formula  symmetry  method  remark  enthalpy of mixing ΔH_mix from the P6/mmm end members LaC8 and LaB8 [meV per atom]
LaB4C4  P-6m2  MS2  doubtful: the cell and its end members may not have kept one structure  -383.9